Computed values

Calculations on Al(C2H5)2Cp adsorbed on Al/Cu-terminated θ-CuAl2(101) with optB88-vdW//rev-vdW-DF2 (remark: the same calculation in rev-vdW-DF2 missed its lab check on binding energies) yield a harmonic free energy of adsorption at 10 Pa and 200 °C of -0.08 eV, a harmonic free energy of adsorption at 10 Pa and 300 °C of 0.20 eV and a harmonic free energy of adsorption at 10 Pa and 400 °C of 0.48 eV.

Calculations on Al bearing 3 CH3CH(CH2)CH3 ligands, adsorbed on the mixed Al–Ru-terminated (110) facet of RuAl with rev-vdW-DF2 (remark: this method missed its lab check on binding energies) yield a harmonic free energy of adsorption at 10 Pa and 200 °C of -1.19 eV, a harmonic free energy of adsorption at 10 Pa and 300 °C of -0.86 eV and a harmonic free energy of adsorption at 10 Pa and 400 °C of -0.53 eV.

With r²SCAN+rVV10//rev-vdW-DF2, we obtain for AlCl adsorbed on Al/Cu-terminated η2-CuAl(001) (axes b < c < a) (remark: the same calculation in rev-vdW-DF2 missed its lab check on binding energies) a harmonic free energy of adsorption at 10 Pa and 200 °C of -0.95 eV, a harmonic free energy of adsorption at 10 Pa and 300 °C of -0.71 eV and a harmonic free energy of adsorption at 10 Pa and 400 °C of -0.47 eV.